crystal	system	theory	remark	result
amorphous Ga-Zn mixed oxide with a molar Ga-to-Zn ratio of 1:5	O atom (neighbours Ga at 1.84 Å (which has 4 O), Zn at 1.90 Å (4 O), Zn at 1.98 Å (4 O)), defect-free, quenched sample 2, 1 eV broadening, energy scale calibrated to ZnO's measured peak	LAK with a full core hole on r2SCAN geometries	not checked against measurements; a learned potential made the glass	O K-edge absorption cross section at the 1st of 3 peaks 0.82 Mb; σ_abs at O K-edge peak 2 of 3 1.04 Mb; maximum cross-section of the 3rd of 3 peaks in the O K-edge absorption spectrum 0.62 Mb
amorphous In-Ga mixed oxide with a molar In-to-Ga ratio of 1:2	O atom (neighbours Ga at 1.83 Å (which has 5 O), Ga at 1.93 Å (5 O), In at 2.16 Å (6 O)), defect-free, quenched sample 6, 1 eV broadening, energy scale calibrated to ZnO's measured peak	LAK with a full core hole on r2SCAN geometries	not checked against measurements; a learned potential made the glass	O K-edge absorption cross section at the 1st of 4 peaks 1.09 Mb; σ_abs at O K-edge peak 2 of 4 1.01 Mb; maximum cross-section of the 3rd of 4 peaks in the O K-edge absorption spectrum 0.76 Mb; O K-edge NEXAFS peak height (absolute cross section, 4th of 4 peaks) 0.44 Mb
amorphous In-Zn mixed oxide with a molar In-to-Zn ratio of 1:2	O atom (neighbours Zn at 1.96 Å (which has 4 O), Zn at 1.97 Å (4 O), Zn at 1.99 Å (4 O), Zn at 2.04 Å (4 O)), defect-free, quenched sample 2, rearranged to a lower form, 1 eV broadening, energy scale calibrated to ZnO's measured peak	LAK with a full core hole on r2SCAN geometries	not checked against measurements; a learned potential made the glass	O K-edge absorption cross section at the 1st of 2 peaks 1.10 Mb; σ_abs at O K-edge peak 2 of 2 0.57 Mb
amorphous In-Zn mixed oxide with a molar In-to-Zn ratio of 5:1	O atom (neighbours In at 2.11 Å (which has 5 O), In at 2.12 Å (6 O), In at 2.13 Å (4 O); 2.41 Å from the defect) at an O vacancy (charge +2; the missing O was bonded to 4 In; nearest metals In at 2.4 Å, In at 2.4 Å, In at 2.6 Å, In at 2.7 Å and In at 3.6 Å), 1 eV broadening, energy scale calibrated to ZnO's measured peak	r2SCAN with a full core hole	not checked against measurements; a learned potential made the glass	O K-edge absorption cross section at the 1st of 4 peaks 0.83 Mb; σ_abs at O K-edge peak 2 of 4 0.77 Mb; maximum cross-section of the 3rd of 4 peaks in the O K-edge absorption spectrum 0.45 Mb; O K-edge NEXAFS peak height (absolute cross section, 4th of 4 peaks) 0.42 Mb
amorphous InGaZnO4 (cooled at 3 K/ps)	O atom (neighbours In at 2.09 Å (which has 6 O), In at 2.10 Å (5 O), In at 2.11 Å (6 O)), defect-free, quenched sample 8, 1 eV broadening, energy scale calibrated to ZnO's measured peak	r2SCAN with half a core hole	not checked against measurements; a learned potential made the glass	O K-edge absorption cross section at the 1st of 3 peaks 1.30 Mb; σ_abs at O K-edge peak 2 of 3 1.08 Mb; maximum cross-section of the 3rd of 3 peaks in the O K-edge absorption spectrum 0.42 Mb
amorphous Ga-Zn mixed oxide with a molar Ga-to-Zn ratio of 1:2	O atom (neighbours Zn at 1.95 Å (which has 3 O), Zn at 1.99 Å (4 O), Ga at 2.06 Å (5 O), Zn at 2.11 Å (5 O); 2.63 Å from the defect) at an O vacancy (charge +2; the missing O was bonded to 4 Zn; nearest metals Zn at 2.2 Å, Zn at 2.6 Å, Zn at 2.8 Å, Ga at 3.1 Å and Zn at 3.3 Å), 1 eV broadening, energy scale calibrated to ZnO's measured peak	r2SCAN with a full core hole	not checked against measurements; a learned potential made the glass; includes a lasting rearrangement of the glass	O K-edge absorption cross section at the 1st of 3 peaks 1.26 Mb; σ_abs at O K-edge peak 2 of 3 0.67 Mb; maximum cross-section of the 3rd of 3 peaks in the O K-edge absorption spectrum 0.44 Mb
amorphous In-Ga mixed oxide with a molar In-to-Ga ratio of 1:5	O atom (neighbours Ga at 1.86 Å (which has 4 O), Ga at 1.87 Å (4 O), Ga at 1.89 Å (4 O)), defect-free, quenched sample 5, 1 eV broadening, energy scale calibrated to ZnO's measured peak	LAK with a full core hole on r2SCAN geometries	not checked against measurements; a learned potential made the glass	O K-edge absorption cross section at the 1st of 4 peaks 1.27 Mb; σ_abs at O K-edge peak 2 of 4 1.00 Mb; maximum cross-section of the 3rd of 4 peaks in the O K-edge absorption spectrum 0.74 Mb; O K-edge NEXAFS peak height (absolute cross section, 4th of 4 peaks) 0.43 Mb
amorphous 2:3:1 indium-gallium-zinc oxide	O atom (neighbours In at 2.08 Å (which has 6 O), In at 2.16 Å (6 O), In at 2.18 Å (6 O)), defect-free, quenched sample 1, 1 eV broadening, energy scale calibrated to ZnO's measured peak	r2SCAN with half a core hole	not checked against measurements; a learned potential made the glass	O K-edge absorption cross section at the 1st of 2 peaks 0.97 Mb; σ_abs at O K-edge peak 2 of 2 0.90 Mb